Vanadium on the Si site neighboring S on the C site in 4H-SiC (4H polytype, charge +3, on the C site with 4 Si at 1.89 Å and the Si site with 4 C at 1.88 to 1.89 Å, atom: V with 4 C at 1.90 to 2.19 Å, 1 S at 2.47 Å and 3 Si at 2.58 to 2.59 Å, part of the defect) was studied in PBEsol ΔSCF on r2SCAN geometries (remark: such values missed their lab check, which had only other elements; less sure, as charge may have moved towards the hole), where its V 2p core-level binding-energy shift relative to vanadium (V) on the Si site at charge +1 equals 0.72 eV.